K2ZnPdF6 [Fm-3m] / r2SCAN / maximum local moment m_max 1.39 Bohr magnetons / net magnetization 0.00 T / FM stabilisation energy against the most favourable competing order -25 meV per magnetic atom